First-principles data

[HSE06 ΔSCF] SiO₂/Si(001) stack (structure 2), Si atom (bonded to 5 O at 1.65 to 1.84 Å; 1.8 Å from the defect's centre; 2.3 Å into the amorphous SiO2 from the interface) at an O dangling bond (backed by one Si) (charge -1; 2.6 Å into the amorphous SiO2 from the interface) in a stack (remark: atoms' shifts narrowly missed their lab check; one small model of the interface; the frozen core made Si's shifts 12% too large in test molecules; includes this model's interface dipole): Si 2p BE shift (zero at the mean line inside defect-free Si) = 2.63 eV
[PBEsol ΔSCF on r2SCAN geometries] c-silicon, C on a lattice site next to In on a lattice site (C_Si–In_Si), charge -1, atom: Si with 3 Si at 2.33 to 2.35 Å and 1 In at 2.56 Å, 2.6 Å from the defect (remark: such values missed their lab check; one k-point can split like atoms by about 0.3 eV; the frozen core may make Si's shifts 10 to 20% too large): Si 2p core-level binding energy shift from the defect-free crystal = -0.71 eV